We ran r2SCAN+rVV10 on a shorted capacitor of tetragonal (P4mm) PbZr0.5Ti0.5O3 (001) between MoO2-ended SrMoO3(001) electrodes (17 cation planes thick, ending in PbO, ordered alloy, cubic perovskite SrMoO3 strained to fit the film, abrupt single-domain model) (remark: not checked against measurements) and found that its min. principal electrode strain for lattice matching to the film (tensile > 0) is 0.2 % and its first principal strain ε1 of the electrode lattice-matched to the film (tension positive) is 0.2 %.
When a shorted capacitor of wurtzite Al0.67Sc0.33N (0001) between Al(111) electrodes (10 cation planes thick, ordered alloy with zigzag chains of the rarer cation, fcc Al strained to fit the film, abrupt single-domain model) is calculated with r2SCAN+rVV10 (remark: not checked against measurements), the min. principal electrode strain for lattice matching to the film (tensile > 0) is 0.0 % and the first principal strain ε1 of the electrode lattice-matched to the film (tension positive) is 0.5 %.
We ran r2SCAN+rVV10 on a wurtzite Al0.67Sc0.33N(0001) film sandwiched between two Rh(110) electrodes under short-circuit boundary conditions (tFE = 8 cation layers, ordered alloy (minority-cation zigzag chains), Rh (fcc) strained to the FE, abrupt interfaces, single domain) (remark: not checked against measurements) and found that its min. principal electrode strain for lattice matching to the film (tensile > 0) is -3.1 % and its first principal strain ε1 of the electrode lattice-matched to the film (tension positive) is 5.0 %.
When a short-circuited NbN(111)/HfO2(001)/NbN(111) capacitor with a polar Pca2_1 film and Nb-terminated electrodes (NaCl-type NbN strained onto a film of 8 cation planes, sharp-interface monodomain model, polarization relative to the cubic CaF₂-type structure) is calculated with r2SCAN+rVV10 (remark: not checked against measurements), the min. principal electrode strain for lattice matching to the film (tensile > 0) is -3.4 % and the first principal strain ε1 of the electrode lattice-matched to the film (tension positive) is -3.2 %.
When a (001) slab of ZrO2 in the monoclinic P21/c phase between shorted W(110) capacitor plates (8 cation planes thick, clamped to the polar phase's lattice, twofold axis a along the polar phase's long axis, bcc W strained to fit the film, abrupt single-domain model) is calculated with r2SCAN+rVV10 (remark: not checked against measurements), the min. principal electrode strain for lattice matching to the film (tensile > 0) is 0.8 % and the first principal strain ε1 of the electrode lattice-matched to the film (tension positive) is 2.6 %.
We ran r2SCAN+rVV10 on a shorted capacitor of polar (Pca21) Hf0.5Zr0.5O2 (001) between Si-ended CoSi2(001) electrodes (4 cation planes thick, ordered alloy, fluorite-type CoSi2 strained to fit the film, abrupt single-domain model, polarization counted from cubic fluorite) (remark: not checked against measurements) and found that its min. principal electrode strain for lattice matching to the film (tensile > 0) is -5.1 % and its first principal strain ε1 of the electrode lattice-matched to the film (tension positive) is -1.2 %.
When a shorted capacitor of polar (Pca21) Hf0.5Zr0.5O2 (001) between Al(111) electrodes (8 cation planes thick, ordered alloy, fcc Al strained to fit the film, abrupt single-domain model, polarization counted from cubic fluorite) is calculated with r2SCAN+rVV10 (remark: not checked against measurements), the min. principal electrode strain for lattice matching to the film (tensile > 0) is -6.9 % and the first principal strain ε1 of the electrode lattice-matched to the film (tension positive) is 3.2 %.
We ran r2SCAN+rVV10 on a zero-bias junction of w-GaN(0001) with Si-terminated CoSi2(111) on both sides (8 cation layers in the film, CoSi2 (CaF2 prototype) strained to the film's in-plane lattice, sharp-interface monodomain model) (remark: not checked against measurements) and found that its min. principal electrode strain for lattice matching to the film (tensile > 0) is -2.1 % and its first principal strain ε1 of the electrode lattice-matched to the film (tension positive) is -2.1 %.